Computed values

Cu(100) with one Cu atom 1.8 Å below the surface replaced by Ta was studied in RPBE on rescaled rev-vdW-DF2 geometries (remark: the same calculation in rev-vdW-DF2 missed its lab check on pure metals), where its substitution energy of Ta for Cu relative to bulk Ta and bulk Cu equals 1.00 eV and its segregation energy ΔE_seg referenced to a like site 5.4 Å beneath the surface (negative values favour this site) equals -0.07 eV.
the reaction AlH2(Cp)* → AlH2* + (Cp)* on Al-terminated Al3Ta(110) was studied in r2SCAN+rVV10//rev-vdW-DF2 (remark: this method puts whole depositions too far uphill), where its Δ_rE for separately adsorbed species equals 0.83 eV.
Within HISS, H interstitial near the Si(001) interface with SiO2 (d = 7.1 Å into Si from interface 1, 2-fold Si coordination for q = +1, 1-fold for q = -1) (remark: one site in one model; shallow levels aren't counted; its depth differs with its charge) is found to have a stable charge state q for E_F = E_V (Si) of 1 e and a stable charge q with the Fermi energy at the bottom of the Si conduction band of -1 e.
Within RPBE on rescaled r2SCAN geometries, a free-standing 0.44 nm diameter [0001] nanowire of TaN in P-6m2 (4 atoms per repeat, as Ta2N2) is found to have a largest local magnetic moment on any atom of 0.45 μB, a minimum local magnetic moment (negative if antiparallel to the largest) of -0.19 μB and a Σμ_i over all atoms in the 4-atom cell of 0.27 μB.